First-principles data

r²SCAN run on rearranged form of fluorinated wurtzite ZnO(10-10), with F, recoil ejection of O from the surface, kick 50° from the outward normal at a random open azimuth to the O atom, which has 3 O-Zn bonds to the surface and lies 1.73 Å below the highest atom, 1.34 nm² cell at 0 K finished: mean O–Zn anchoring bond length, pre-kick = 1.89 angstrom, net Bader charge of the kicked oxygen atom prior to recoil = -1.20 e, mean partial charge from Bader analysis on the zinc attached to it before momentum transfer = 1.35 e